Simulation summary

PBEsol on HSE06 geometries predicts that a Ca substitutional on Si (Ca_Si) in 4H-silicon carbide (polytype: 4H, site: Si (k), charge: +1, electron spin: 3/2, symmetry: ~Cs) (remark: such values missed their lab check; a state with opposed spins is lower; the ground state is unsure; not corrected for spin contamination; values under 150 MHz may be the supercell's; D's sign means little) has a zero-field splitting D (spin-spin part only) of -94 MHz and a size of the zero-field splitting E (spin-spin part only) of 27 MHz.